Computed values

| formula | symmetry | case | functional | remark | result |
|---|---|---|---|---|---|
| Mg7Se5Te2 | R3m | +2% uniaxial deformation along [11-20] | GGA-PBEsol | - | volume per atom 28.2 Å³/atom |
| BiAlO3 | P21/m | - | LDA | - | volume per atom 12.7 Å³/atom |
| ordered Sn0.5Si0.125Ge0.375 | R3m | -1.5% uniaxial deformation along [0001] | MACE-MPA-0 (machine-learned potential) | - | volume per atom 28.4 Å³/atom |
| TaCo3 | Pmmn | - | HISS | - | total magnetic moment per atom 1.01 Bohr magnetons per atom |
| LiScTe2 | Imm2 | - | r²SCAN | - | volume per atom 25.9 Å³/atom |
| Li2SiWO6 | R3 | - | GGA-PBEsol | - | isotropic shear modulus μ (Hill approximation) 48.68 GPa; Young's modulus (Voigt–Reuss–Hill average) 126.2 GPa; second-order elastic constant C11 283.4 GPa; second-order elastic constant C12 125.1 GPa; second-order elastic constant C13 22.43 GPa |
| V2MoO8 | Cmm2 | -0.75% uniaxial deformation along [100] | GLLB-SC | - | calculated smallest direct gap 2.671 eV |
| EuAgSeF | P4/nmm | - | MGGAC | doubtful: the average over energy may be far from the value at the Fermi level itself, and can even change the other way | density of states within about 0.2 eV of the Fermi energy 1.534 states/eV per atom |
| Mg3Pt3Cu2 | Immm | - | LDA | - | calculated E_gap 0.00 eV |
| TaNbRu3 | Cmmm | - | r²SCAN | - | volume per atom 15.7 Å³/atom |
| VPd6Au2 | C2/m | - | PBEsol+DMFT | - | largest lasting magnetic moment of any d shell in the paramagnetic regime 1.654 Bohr magnetons; largest instantaneous d-shell magnetic moment 2.403 Bohr magnetons; ratio of the quasiparticle effective mass to the band mass 2.000 |
| K3MoS4 | I-43m | - | GGA-PBEsol | - | formation enthalpy -0.95 eV per atom |
| Fe2TlTe3 | Cmcm | - | r²SCAN | doubtful: it includes the strain energy of another functional's geometry | formation enthalpy -0.03 eV per atom |
| Ge4SeTe3 | Cm | -1.2% biaxial strain in the (001) plane | HSE12 | - | calculated smallest direct gap 1.074 eV |
| CaAsO3 | R-3 | - | GGA-PBEsol | - | CBM effective mass 0.43 m0 |
| VTaCSe2 | P3m1 | - | r²SCAN+D3(BJ) | - | volume per atom 16.0 Å³/atom |
| Sr4Pd8Bi3Sb | Fmm2 | - | HSE | - | calculated E_gap 0.00 eV |
| Sc3In2N5 | Immm | +3% biaxial strain in the (100) plane, other dimensions held | r²SCAN | - | softest optical mode frequency at q = 0 (negative if unstable) 97.54 cm^-1 |
| Ta2Se3 | P21/m | +0.5% uniaxial strain along [100] | HSE | - | density of states within about 0.2 eV of the Fermi energy 0.293 states/eV per atom |
| ordered Rb0.5K0.5C | Pmm2 | - | PET-OMAD-S (machine-learned potential) | - | volume per atom 25.7 Å³/atom |
| VGaF3 | Pm-3m | -2% (001) biaxial strain | r²SCAN+rVV10 | - | largest on-site spin moment 2.321 Bohr magnetons; E_strained − E_unstrained 7.473 meV atom⁻¹; mean biaxial stress (tension positive) -4.547 GPa |
| Y6ScGaN8 | P2/m | - | GGA-PBEsol | - | photon energy at which the absorption coefficient reaches 10 μm⁻¹ 1.271 eV; R(589 nm) 30.11 %; refractive index n (λ = 589 nm) 3.123; extinction coefficient κ (λ = 589 nm) 0.934; refractive index n (λ = 193 nm) 2.492; extinction coefficient κ (λ = 193 nm) 1.546 |
| ScAg2SbS4 | P2/m | - | GGA-PBEsol | without LO-TO splitting | highest Γ-point phonon frequency 272 cm^-1 |
| Ti5Pt | Cmmm | - | LDA | doubtful: it includes the strain energy of another functional's geometry | formation enthalpy -0.36 eV per atom |
| Sr4MgTe5 | I4/mmm | - | HSE | - | formation enthalpy -1.70 eV per atom |
| BiAs7Se12 | Pm | - | r²SCAN+D3(BJ) | - | CBM effective mass 0.30 m0 |
| LaAuCu4 | F-43m | - | r²SCAN | - | density of states within about 0.2 eV of the Fermi energy 0.493 states/eV per atom; isotropic shear modulus μ (Hill approximation) 30.95 GPa; Young's modulus (Voigt–Reuss–Hill average) 85.20 GPa; second-order elastic constant C11 158.4 GPa; second-order elastic constant C12 93.04 GPa; second-order elastic constant C44 29.83 GPa |
| monoclinic benzene (C6H6) | P21/c | - | optB88-vdW | doubtful | harmonic average of the effective mass of holes over crystal directions 2.780 m0 |
| MgZn5S4Se2 | P3m1 | at 1 GPa | r²SCAN | - | volume per atom 20.8 Å³/atom |
| Bi2RuTiO6 | C2/m | under 8 GPa | WC | - | calculated E_gap 0.00 eV |
| Ti3Pt4Bi4 | I-42m | -1% (100) biaxial strain | LDA | - | calculated E_gap 0.29 eV |
| AlB5N6 | P3m1 | -3.6% (10-10) biaxial strain | GFN1-xTB (tight binding) | - | volume per atom 6.4 Å³/atom |